Hf3O (space group P6_322, No. 182) by r2SCAN+D3(BJ) => density of states within about 0.2 eV of the Fermi level 0.501 states/eV per atom
CrB2 (space group R-3m, No. 166), (11-20)-oriented surface, 5.8 Å thick by r2SCAN+SOC => density of states within about 0.2 eV of the Fermi level 0.378 states/eV per atom, largest spin moment on one atom 1.617 μB, largest orbital moment on one atom, in size 0.002 μB